DFT results

compound; case; method; remark; lower limit of log10 of the uptake-rate ratio Ru(0001)/SiO2 at 250 °C; lower limit of log10 of the uptake-rate ratio Ru(0001)/SiO2 at 350 °C; upper limit of the log10 uptake-rate ratio Ru(0001)/SiO2 at 250 °C; upper limit of the log10 uptake-rate ratio Ru(0001)/SiO2 at 350 °C
bare Ru(0001) as against amorphous SiO2 with 4.1 × 10¹⁴ OH/cm²; initial uptake of Si(NCO)4 with no inhibitor, precursor at 10 Pa; transition-state theory on optB88-vdW//r²SCAN+rVV10 (no better than guessing on published processes); "r2SCAN+rVV10 missed its lab check on sticking probabilities; first steps on ideal surfaces, not a film's selectivity; one patch of a glass that a learned potential made; the limits are for a further step that takes 1 s or no time; the reference surface relaxed to a lower form; the slab has a lower form; this approach missed its lab check on selectivity; uptake on Ru(0001) may be too high"; 6.6; 3.4; 9.1; 8.8